{"compound": "MgCdSn2P4", "space_group": "I-4, no. 82", "method": "the study of doping limits (r2SCAN, against HSE06's band edges)", "n-type pinning energy below the CBM [eV]": -0.05, "p-type dopability limit above the valence band edge [eV]": 0.50}
{"compound": "MgAl2Te4", "space_group": "R-3m", "method": "the study of doping limits (r2SCAN+rVV10, against HSE06's band edges)", "n-type pinning energy below the CBM [eV]": 0.598, "p-type dopability limit above the valence band edge [eV]": 0.29}
{"compound": "CsSmSiS4", "space_group": "P212121, no. 19", "method": "the study of doping limits (r2SCAN, against HSE06's band edges)", "n-type pinning energy below the CBM [eV]": 0.51}
{"compound": "BiSb3Te6", "space_group": "R-3m, no. 166", "method": "the study of doping limits (r2SCAN+rVV10, against HSE06's band edges)", "n-type pinning energy below the CBM [eV]": 0.09, "p-type dopability limit above the valence band edge [eV]": -0.45}
{"compound": "Ca3GeO", "space_group": "Pnma", "method": "the study of doping limits (r2SCAN, against HSE06's band edges)", "n-type pinning energy below the CBM [eV]": -0.28}
{"compound": "Cu2CdSnTeSe3", "space_group": "Cm", "method": "the study of doping limits (r2SCAN+rVV10, against HSE06's band edges)", "n-type pinning energy below the CBM [eV]": 0.10, "p-type dopability limit above the valence band edge [eV]": 0.02}
{"compound": "CdBeTe2", "space_group": "Pna21, no. 33", "method": "the study of doping limits (r2SCAN+rVV10, against HSE06's band edges)", "n-type pinning energy below the CBM [eV]": 0.921, "p-type dopability limit above the valence band edge [eV]": -0.59}
{"compound": "kesterite-type Cu2CdSnS4", "method": "the study of doping limits (r2SCAN, against HSE06's band edges)", "n-type pinning energy below the CBM [eV]": 0.26, "p-type dopability limit above the valence band edge [eV]": 0.25, "min(n-type doping limit below CBM, p-type doping limit above VBM) [eV]": 0.25}
{"compound": "Ba2GeAs2", "space_group": "P21/c, no. 14", "method": "the study of doping limits (r2SCAN, against HSE06's band edges)", "n-type pinning energy below the CBM [eV]": -0.35, "p-type dopability limit above the valence band edge [eV]": -0.55}
{"compound": "TiW2O8", "space_group": "P2/c, no. 13", "method": "the study of doping limits (r2SCAN, against HSE06's band edges)", "n-type pinning energy below the CBM [eV]": 0.39}
{"compound": "CsTbMgTe3", "space_group": "Cmcm, no. 63", "method": "the study of doping limits (r2SCAN, against HSE06's band edges)", "n-type pinning energy below the CBM [eV]": -0.12, "p-type dopability limit above the valence band edge [eV]": -0.01}
{"compound": "MgSiSb2", "space_group": "I-42d, no. 122", "method": "the study of doping limits (r2SCAN+rVV10, against HSE06's band edges)", "n-type pinning energy below the CBM [eV]": 0.46, "p-type dopability limit above the valence band edge [eV]": 0.08}